DFT results

- LaY2O4I [P4/mmm]: PBEsol volume 19 Å³/atom
- Ti₃NbC₂N₂ [Cmmm], neutral antisite N on the C sublattice, 32-atom cell: r2SCAN+SOC density of states within about 0.4 eV of the Fermi level 0.362 states/eV per atom
- Mg₅Ta₃N₈ [R3̄m], neutral antisite Mg on the Ta sublattice, 32-atom cell, from the pure elements: BEEF-vdW (remark: doubtful: it includes the strain energy of another functional's geometry) defect formation energy 2.2 eV
- La3PtCu [C2/m], (010) surface, 4.0 Å film: PBEsol surface energy 1.0 J/m2
- Sc5ZrN6 [C2/m], O substituting for N (site 2 of 2), 1 in 18: HSE06 density of states within about 0.4 eV of the Fermi level 0.139 states/eV per atom
- Sn4P7N [R3]: MACE-MPA-0 (machine-learned potential) bulk modulus 44 GPa
- RuIrCo2Zn12 [Fmm2]: r2SCAN volume 13 Å³/atom
- NbMo₁₅ [Pm3̄m], neutral B at an interstitial site, 32-atom cell: r2SCAN largest shift of a host atom 0.387 Å